Simulation summary

crystal & space group & system & method & ΔE$_{f}$ [eV/atom] \\
\hline
Ba4MgIn & P4/mmm & - & DFT (PBEsol) & -0.19 \\
monoclinic Ti$_{2}$TaHfSe$_{8}$ & Cm, No. 8 & isolated sheet, 1L & rVV10 & -0.93 \\